Computed values

Formula, Space group, Theory, Result
SrRhBi, #11, r²SCAN+rVV10, theoretical band gap 0.00 eV
BaTm₂CuO₅, #62, r²SCAN shifted to the HSE06 gap, refractive index at long wavelengths 2.00; electronic permittivity 3.99; refractive index at 589 nm 2.04; birefringence at long wavelengths 0.080; birefringence at 589 nm 0.103; Abbe number 27
NbCr₂Ni₉, #123, r2SCAN, mean Bader basin volume (Nb) 11.9 Å³; mean Bader basin volume (Cr) 9.9 Å³; mean Bader basin volume (Ni) 11.7 Å³
Pd₂Pt, #139, r2SCAN, interband ε2 (3 eV) 11; interband ε2 (5 eV) 4.4